{"compound": "MoCo8", "space_group": "I4/mmm", "method": "PBEsol", "remark": "without LO-TO splitting", "highest optical phonon frequency at Γ [cm-1]": 286}
{"compound": "Ni2AgTe3", "space_group": "P-3m1", "system": "point defect I_Te, 1 of 18 replaced", "method": "r2SCAN", "lattice parameter along the a axis [angstrom]": 7.601, "cell parameter along the c axis [angstrom]": 5.338, "mean dopant-site bond length (CN = 3) [angstrom]": 2.557, "lattice volume change on a per-atom basis [%]": 0.496}
{"compound": "Sr2NF", "space_group": "Fd-3m", "system": "(001) surface, 10.6 Å film", "method": "HSE06", "surface energy per unit area [J m-2]": 0.49}
{"compound": "Sc2Pd2Ge", "space_group": "C2/c", "method": "PET-OMat-S (machine-learned potential)", "G_VRH [GPa]": 39.26, "Hill Young's modulus E_H [GPa]": 105.3, "isotropic Poisson ratio (VRH)": 0.341, "v_L (polycrystal) [km/s]": 4.841, "transverse wave speed c_T in a polycrystalline solid [km/s]": 2.378, "θ_D from elastic constants [K]": 303.6}
{"compound": "Ca2Mg6Y", "space_group": "P6/mmm", "method": "PET-OMat-S (machine-learned potential)", "lowest zone-center optical phonon frequency (negative if imaginary) [cm-1]": 87.98}
{"compound": "ZrTeSe4", "space_group": "P2/m", "system": "atomically thin sheet, 1-layer", "method": "r²SCAN+D3(BJ)", "electron affinity (EA) [eV]": 4.69}
{"compound": "FeMo3B4", "space_group": "Pm", "method": "PBEsol+DMFT", "largest persistent d-electron local moment in the paramagnet [μB]": 1.135, "largest instantaneous d-electron local moment [μB]": 1.998, "quasiparticle mass enhancement factor m*/m_b": 2.098}
{"compound": "Sc3ZnAl3Si2", "space_group": "P-62m", "method": "HSE06", "D(E) averaged from about 0.4 eV below to about 0.4 eV above E_F [states/eV per atom]": 0.360}